First-principles data

| compound | symmetry | method | remark | highest phonon wavenumber at q = 0 (without LO–TO splitting) [cm⁻¹] |
|---|---|---|---|---|
| RbNaMgO2 | C2/c | DFT-r2SCAN | without LO-TO splitting | 572 |